Calculated properties

When a (0 0 1) slab of stannite Ag$_{2}$CdGeSe$_{4}$ is calculated with r2SCAN, the IP is 5.24 eV.
We ran r2SCAN on a (1 1 0) slab of LuHf$_{2}$O$_{4}$N in Cmcm, orthorhombic and found that its IP is 5.29 eV.
When a (0 0 1) slab of HgAlSiAs$_{3}$ in C222, orthorhombic is calculated with r2SCAN+rVV10, the IP is 4.95 eV.
We ran r2SCAN+rVV10 on a (0 1 0) slab of KV$_{2}$Mo$_{2}$O$_{8}$(AsO$_{4}$) in P2$_{1}$2$_{1}$2$_{1}$, orthorhombic and found that its IP is 5.43 eV.
When a (0 1 0) slab of Na$_{4}$CaWN$_{4}$ in Cm, monoclinic is calculated with r2SCAN, the IP is 3.13 eV.
We ran r2SCAN on a (0001) slab of BaIr$_{2}$O$_{6}$ in P$\bar{3}$1m, trigonal and found that its IP is 2.86 eV.
We ran r2SCAN on a (1 0 0) slab of Cu$_{2}$HgSnSe$_{2}$S$_{2}$ in C2, monoclinic and found that its IP is 5.05 eV.
We ran r2SCAN+rVV10 on the (012) surface of Ba2InSb2F in P212121 and found that its IP is 3.87 eV.
When a (1 1 0) slab of Na$_{7}$O$_{2}$(PO$_{4}$) in P2$_{1}$3, cubic is calculated with PBEsol, the IP is 2.84 eV.
We ran r2SCAN on a (1 0 0) slab of α-Na$_{2}$MoO$_{4}$ and found that its IP is 6.71 eV.
We ran r2SCAN+rVV10 on a (0 1 0) slab of NaLiSn$_{2}$N$_{2}$ in Pmc2$_{1}$, orthorhombic and found that its IP is 3.97 eV.
We ran r2SCAN+rVV10 on the (001) surface of UO2(OH)2 in Pbca and found that its IP is 7.53 eV.
When a (0 1 0) slab of Ta$_{29}$AsN$_{50}$ in Cm, monoclinic is calculated with r2SCAN, the IP is 5.21 eV.
When the (001) surface of Na2O in Pnma is calculated with r2SCAN, the IP is 2.95 eV.
We ran r2SCAN+rVV10 on the (11-20) surface of KNbSe2 in R3m and found that its IP is 2.89 eV.
We ran r2SCAN on a (1 0 0) slab of LiCu$_{3}$AlSbO$_{6}$ in C2, monoclinic and found that its IP is 4.90 eV.
When a (0001) slab of KB$_{3}$C$_{2}$N$_{2}$ in P$\bar{6}$, hexagonal is calculated with r2SCAN+rVV10, the IP is 2.49 eV.
We ran r2SCAN on a (0 0 1) slab of CdGe(SO$_{4}$)$_{2}$ in C2/m, monoclinic and found that its IP is 6.96 eV.
We ran r2SCAN on a (1 2 0) slab of HfZr$_{2}$O$_{6}$ in Pbca, orthorhombic and found that its IP is 6.21 eV.
We ran r2SCAN+rVV10 on a (1 0 0) slab of ZnH(OH) in P2$_{1}$, monoclinic and found that its IP is 5.84 eV.
When the (001) surface of SrTiN2 in P4/nmm is calculated with r2SCAN, the IP is 2.64 eV.
When a (0 1 1) slab of CsNa$_{2}$As in Pmmn, orthorhombic is calculated with r2SCAN+rVV10, the IP is 2.23 eV.
When the (11-20) surface of Tl6Ti2O7 in R-3 is calculated with r2SCAN+rVV10, the IP is 5.06 eV.
We ran r2SCAN+rVV10 on the (0001) surface of Sr2CaF6 in P3112 and found that its IP is 8.21 eV.